{"compound": "LiAg3", "space_group": "No. 44", "method": "LAK", "remark": "doubtful: it includes the strain energy of another functional's geometry", "mixing enthalpy (reference states: Li and Ag, both in space group P63/mmc) [meV per atom]": -56.15}